Computed values

Task: estimate the r2SCAN result for NbMoGaC (space group P63mc).
Answer: 4p orbital population per Ga atom (occupied states) 2.1, gallium 4p band centre (filled states only, Fermi level at zero) -3.34 eV, 2p orbital population per C atom (occupied states) 3.1 and carbon 2p band centre (filled states only, Fermi level at zero) -5.35 eV

Task: estimate the r2SCAN result for Mn2CoRu (space group Imm2).
Answer: 3d orbital population per Mn atom (occupied states) 5.6, manganese 3d band centre (filled states only, Fermi level at zero) -2.82 eV, 3d orbital population per Co atom (occupied states) 7.7, cobalt 3d band centre (filled states only, Fermi level at zero) -2.54 eV, 4d orbital population per Ru atom (occupied states) 7.5 and ruthenium 4d band centre (filled states only, Fermi level at zero) -2.75 eV